DFT results

- protolytic elimination of HF from Ir(OH)2F4 + H2O to form Ir(OH)3F3 in the gas phase: r²SCAN-D4//ωB97X-D3(BJ) (remark: the same calculation in ωB97M-V missed its lab check on transition metals' reaction enthalpies; strong spin-orbit coupling is left out) enthalpy change from reactants to products at 298 K -16.6 kJ mol⁻¹
- Al3Y (space group P6_3/mmc), (N_{i}–V_{Y}) defect complex: DFT-r2SCAN (remark: not checked against measurements; only metastable, as the same atoms are lower as a pair) formation energy relative to the most stable N site in the extreme Al-rich limit, where a native defect has zero formation energy 0.47 eV, formation energy relative to the most stable N site in the extreme Y-rich limit, where a native defect has zero formation energy 4.02 eV, ΔE_f relative to the most stable N site (midpoint chemical potentials) 2.24 eV